Simulation summary

formula	system	method	remark	vibrational frequency in the harmonic approximation [cm-1]
(2×1)-reconstructed Si(100) surface with each dimer atom capped by a single H	loss peak (mostly the Si-H stretch of SiH bonded to three Si) in the infrared difference spectrum (after less before, reacting groups only, field normal to the surface, 20 cm-1 line width) of the step Si-H* + Hf(NEtMe)4 → Si-Hf(NEtMe)3* + HNEtMe, slab model with a cell area of 1.2 nm²	r²SCAN+rVV10	the product may have lower forms	2157